| Crystal | Symmetry | Case | Method | Calculated bandgap [eV] |
|---|---|---|---|---|
| Co3Ru2Cu2 | C2/m | on the lattice of Co3Ni2Cu2 | HSE03 | 0.00 |